Calculated properties

At the r2SCAN+rVV10 level, PbS2 (I4/mcm, no. 140) shows an average surface energy γ_avg of the Wulff particle of 0.45 J/m^2, a largest {hkl} Wulff area fraction of 66 %, a flatness of the crystal's equilibrium form of 1.21, a Wulff shape elongation of 1, a degree of sphericity of the equilibrium crystal habit of 0.93 and an energy of formation for a particle 5 nanometres in size of -0.336 eV per atom.
At the RPBE level, Hf3TaMo4C8 (P63/mmc) (compare: mixture) shows a GGA-RPBE atomic volume of 11.29 Å3/atom and a ΔEf (RPBE) of -0.420 eV per atom.
According to r2SCAN meta-GGA, TlAgZn2Se4 (I-42m, no. 121) has a modulus of rigidity (G) of 19 GPa and a Young's modulus (Y) of 51 GPa.
According to r2SCAN+rVV10, AuPO3 (C2/c, no. 15) has a ΔHf of -1.52 eV per atom.
According to r2SCAN meta-GGA, the NaAgF2(11-26) surface (R-3m, no. 166) has a surface energy γ of 0.50 J/m^2.
According to r2SCAN meta-GGA, Tb2Fe2NiSi5 (Ibam, no. 72) has a V/N of 15.0 Å3/atom.
According to r2SCAN meta-GGA, Li8MgNi (P4mm, no. 99) has a ΔHf of -0.01 eV per atom.
At the r2SCAN meta-GGA level, the C14 HfAl2(10-11) surface shows a surface energy γ of 1.84 J/m^2.
At the r2SCAN+rVV10 level, ThCo (I4_1/amd, no. 141) shows a net magnetic moment μ of 0.00 Bohr magnetons per atom.
According to r2SCAN meta-GGA, the (01-12) surface of Cu3Zn2Al3 (R-3m) has a workfunction of 4.43 eV.
At the r2SCAN+rVV10 level, the (110) surface of Ba2PdGeO6 (Fm-3m) shows a workfunction of 5.86 eV.
According to HSE06 hybrid DFT, La2BeO4 (I4/mmm, no. 139) has a calculated E_gap of 3.42 eV.
According to HSE06 hybrid DFT, Sr2Be2O3Te (R32, no. 155) has a net magnetic moment μ of 0.00 Bohr magnetons per atom.
At the r2SCAN meta-GGA level, KNiZnGa4 (P4/mmm) shows a modulus of rigidity (G) of 12 GPa and a Young's modulus (Y) of 34 GPa.
According to r2SCAN meta-GGA, a neutral O vacancy in Sn3Nb7O20 (C2/c) has a net moment change per monovacancy (ΔM_vac) of -3.52 μ_B.
According to r2SCAN meta-GGA, BaPtSi (P2_13, no. 198) has a γ (most stable face and termination) of 0.74 J/m^2 and a work function of the most stable termination of the lowest-energy surface of 2.06 eV.
According to r2SCAN+rVV10, NaLu2AgO4 (P-3m1, no. 164) has a ΔHf of -2.79 eV per atom.
At the r2SCAN meta-GGA level, GdCu18In9Ga8O36 (P-3m1, no. 164) (remark: the magnetic order is undecided) shows a net magnetic moment μ of 0.10 Bohr magnetons per atom.
According to G0W0 from r2SCAN (with r2SCAN's spin-orbit coupling added), Ge5O(AsO4)6 (P-31c, no. 163) has a minimum vertical band gap from one-shot GW with spin-orbit coupling of 5.91 eV and a calculated energy difference between the lowest direct and fundamental quasiparticle gaps (G₀W₀ including spin–orbit coupling) of 0.00 eV.
At the HSE06+D3 level, chalcopyrite AgGaS2 (I-42d) shows a ΔHf of -0.63 eV per atom. As measured, AgGaS2 (I-42d) has a formation enthalpy of -302.8 kJ/mol (298 K, EMF).
According to r2SCAN meta-GGA, PaSiSe (P4/nmm, no. 129) (remark: the magnetic order is undecided) has a largest site-resolved magnetic moment of 0.19 μ_B.
At the r2SCAN meta-GGA level, LiMo2N3 (P6_322, no. 182) shows a calculated E_gap of 0.44 eV.
According to r2SCAN meta-GGA, the AgPdF4(2 0 -1) surface (C2/m, no. 12) has a surface energy γ of 0.45 J/m^2.
At the PBE0 level, SrCdB2O5 (C2/c) shows a calculated E_gap of 5.84 eV.